With DFT-PBEsol, we obtain for the Al5PtIr4(1 1 0) surface (P4/mmm, #123) (8.3 Å film) an E_surf of 2.2 J m-2.

With HSEsol, we obtain for the In2Mg6N(1 1 1) surface (Fm-3m, #225) (10.2 Å film) (remark: doubtful: it includes the strain energy of another functional's geometry) an E_surf of 0.7 J m-2.

With vdW-DF-C09, we obtain for the GaNaAs(0 0 1) surface (C2/m, #12) (7.1 Å film) (remark: doubtful: it includes the strain energy of another functional's geometry) an E_surf of 0.3 J m-2.

With DFT-HSE06, we obtain for the NiCo2Ti2Si4(11-20) surface (P-3m1, #164) (7.6 Å film) (remark: doubtful: it includes the strain energy of another functional's geometry) an E_surf of 2.0 J m-2.

With DFT-HSE06, we obtain for the (110) surface of ZrAg2In (P4mm) (4.5 Å film) (remark: doubtful: it includes the strain energy of another functional's geometry) an E_surf of 1.1 J m-2.

With DFT-HSE06, we obtain for the Rh3Ta(0001) surface (R-3m, #166) (11.0 Å film) (remark: doubtful: it includes the strain energy of another functional's geometry) an E_surf of 2.6 J m-2.

Calculations on the NiScP(1 0 0) surface (Pnma, #62) (6.3 Å film) with DFT-PBEsol yield an E_surf of 2.2 J m-2.

Calculations on the (100) surface of BaSrPtO3 (C2/m) (6.5 Å film) with AM05 (remark: doubtful: it includes the strain energy of another functional's geometry) yield an E_surf of 0.6 J m-2.

With DFT-PBEsol, we obtain for the Zn4TaZr5(1 1 0) surface (P4/mmm, #123) (4.7 Å film) an E_surf of 1.9 J m-2.

Calculations on the Cr2Ti2C3N(11-20) surface (R-3m, #166) (4.4 Å film) with SevenNet-l3i5 (machine-learned potential) yield an E_surf of 2.7 J m-2.

Calculations on the BiAu3Mg2(1 0 1) surface (P4/mmm, #123) (6.3 Å film) with r2SCAN+SOC (remark: doubtful: it includes the strain energy of another functional's geometry) yield an E_surf of 0.9 J m-2.

With DFT (LDA), we obtain for the (10-11) surface of Y2Se3 (R-3c) (8.8 Å film) (remark: doubtful: it includes the strain energy of another functional's geometry) an E_surf of 0.4 J m-2.